DFT results

| crystal | space group | theory | r2SCAN gap with the coupling [eV] |
|---|---|---|---|
| Ra2MgTeO6 | Fm-3m | r2SCAN + spin-orbit coupling | 2.56 |
| monoclinic C$_{10}$H$_{17}$Br$_{2}$N$_{3}$ | P2$_{1}$, #4 | r2SCAN + spin-orbit coupling | 3.16 |